First-principles data

When randomly placed Ag atoms on Ru sites in RuAl (space group Pm-3m) (concentration 6% on the ruthenium sublattice, 2.8 per 100 sites overall) is calculated with GGA-PBEsol, the shortest distance from Ag to the nearest Ag is 2.97 Å, the shortest distance from Ag to the nearest Ru is 2.89 Å, the shortest distance from Ag to the nearest Al is 2.60 Å, the shortest distance from Ru to the nearest Ru is 2.91 Å, the shortest distance from Ru to the nearest Al is 2.49 Å and the shortest distance from Al to the nearest Al is 2.79 Å.